Ti5Ga4 [P63/mcm, no. 193] (ε_biax = -1.6% in the (0001) plane) was studied in PET-MAD-S 1.6 (machine-learned potential), where its elastic strain energy equals 7.179 meV/atom and its average in-plane normal stress (+ tensile, − compressive) equals -4.727 GPa.

Within PET-MAD-S 1.6 (machine-learned potential), CsAgO [I4/mmm, no. 139] (ε_biax = -1% in the (001) plane) is found to have an elastic strain energy of 0.770 meV/atom and an average in-plane normal stress (+ tensile, − compressive) of -0.466 GPa.

Within SevenNet-l3i5 (machine-learned potential), ScNbMo2Fe2 [Imm2, no. 44] (uniaxial strain ∥ [010]: +1%) is found to have an elastic strain energy of 0.505 meV/atom and a uniaxial stress (tension positive) of 1.071 GPa.

Within MACE-MPA-0 (machine-learned potential), NiO [Fm-3m] (+2% biaxial strain in the (001) plane, other dimensions held) (remark: not the ground state) is found to have an elastic strain energy of 11.09 meV/atom and an average in-plane normal stress (+ tensile, − compressive) of 8.971 GPa.

Within EAM (force field), PtCu3Al8 [C222, no. 21] (ε_biax = +0.75% in the (001) plane) is found to have an elastic strain energy of 0.305 meV/atom and an average in-plane normal stress (+ tensile, − compressive) of 0.410 GPa.

Rb4HCl3 [P4/mmm, no. 123] (-1.5% biaxial strain in (100), no Poisson relaxation) was studied in PBEsol+D3, where its elastic strain energy equals 1.725 meV/atom and its average in-plane normal stress (+ tensile, − compressive) equals -0.569 GPa.

Within non-SCC DFTB (tight binding), 4H-silicon carbide [P63mc, no. 186] (uniaxial ε_[1-100] = +2.4%, ε_⊥ = 0) is found to have an elastic strain energy of 7.871 meV/atom and a uniaxial stress (tension positive) of 9.270 GPa.

IrPt7Si8 [Pm, no. 6] (ε_biax = -3% in the (100) plane) was studied in MACE-MPA-0 (machine-learned potential), where its elastic strain energy equals 30.26 meV/atom and its average in-plane normal stress (+ tensile, − compressive) equals -10.77 GPa.

Within PBEsol, RuCu2Al6 [I4/mmm] (-1.5% biaxial strain in the (001) plane) (remark: doubtful) is found to have an elastic strain energy of 3.679 meV/atom.

TiMoCo4 [P-6m2, no. 187] (under +3.6% shear between [0001] and [1-100]) was studied in SevenNet-l3i5 (machine-learned potential), where its elastic strain energy equals 2.151 meV/atom and its τ_shear equals 1.581 GPa.

Within rigid-ion Morse (force field), MgZn4O5 [I-4, no. 82] (ε_biax = +1% in the (001) plane) is found to have an elastic strain energy of 0.521 meV/atom and an average in-plane normal stress (+ tensile, − compressive) of 0.689 GPa.

Mg7La [P4/mmm, no. 123] (ε_biax = -1% in the (001) plane) was studied in LDA (remark: doubtful: it includes the strain energy of another functional's geometry), where its elastic strain energy equals -1.213 meV/atom.